Simulation summary

DFT-PBEsol predicts that Ba5Se2S2Te [Immm] (remark: doubtful) has an electron effective mass m* of 0.43 mₑ.
r2SCAN+SOC predicts that Na6CdGe2 [#12] has a mean atomic volume of 26.1 Å3/atom.
DFT-HSE06 gives Sc2AuAl3 [P63/mmc] a density of states within about 0.4 eV of the Fermi energy of 0.598 states/eV per atom.
DFT-r2SCAN gives substitutional As on the Se site (As(Se)) (site 2 of 4) in CdZn5S2Se4 [#1] (substituted fraction x = 1/8) (remark: doubtful: it includes the strain energy of another functional's geometry) an energy of substitution of 2.08 eV.
MACE-MPA-0 (machine-learned potential) gives Rb4Hg2O [#12] a formation energy of -0.56 eV/atom.
DFT-r2SCAN gives ZrTiPt10 [#12] a mean bond length at the Ti site for 12-fold coordination of 2.775 Å and a mean bond length at the Zr site for 12-fold coordination of 2.801 Å.
HISS predicts that Mn3B4 [Immm] has a calculated bandgap energy of 0.00 eV. Experiment gives it a band gap of 0 eV (metallic, no gap).
MS-PBEl predicts that the Ga3NAsSb(010) surface [#44] (7.8 Å thin film) has a vacuum work function of 3.80 eV.
MACE-MPA-0 (machine-learned potential) predicts that the Sr2Pt2Al3(001) surface [#12] (6.5 Å thin film) has an E_surf of 0.95 J m-2.
DFT (LDA) predicts that a neutral H interstitial defect (H(i)) in Cs2Au2SnS4 [#70] (36-atom supercell) has a M_tot per cell of 0.992 μB and a largest local magnetic moment (spin contribution) of 0.160 μB.
DFT-r2SCAN gives infinite-layer CaFeO2 [#123] (remark: doubtful: the run may have ended in a false, metastable or unconverged electronic or spin state) a calculated bandgap energy of 0.00 eV.
DFT-r2SCAN gives substitutional W on the Ti site (W(Ti)) (site 1 of 3) in NbTi5C6 [#164] (substituted fraction x = 1/20) a lattice parameter a of 3.081 Å, a c of 15.08 Å, a mean dopant-site bond length (CN = 6) of 2.158 Å and a volume change per atom of -0.067 %.
DFT-PBEsol gives the Y2Hf2Ir3(10-11) surface [#166] (7.8 Å thin film) a vacuum work function of 3.31 eV.
DFT-r2SCAN gives a neutral N vacancy (next to 4 Al) in GaAl3N2As2 [P3m1] (32-atom cell, from the pure elements) a ΔEf of 3.45 eV.
DFT (LDA) predicts that a neutral Au-on-In antisite in CrAu6In [P4/mmm] (32-atom cell) (remark: not the ground state) has a density of states within about 0.4 eV of the Fermi energy of 0.443 states/eV per atom, a spin polarization around the Fermi energy of 3.82 %, a M_tot per cell of 16.07 μB and a largest local magnetic moment (spin contribution) of 3.591 μB.
SOGGA gives MgCdHgZnS4 [#82] an electron effective mass m* of 0.15 mₑ.